Computed values

1. Ba₂CuZn₃ (space group Fmmm, no. 69): r2SCAN N_5d(E_F) of Ba in states/(eV·Ba atom) 0.88, N_3d(E_F) of Cu in states/(eV·Cu atom) 0.050, N_3d(E_F) of Zn in states/(eV·Zn atom) 0.005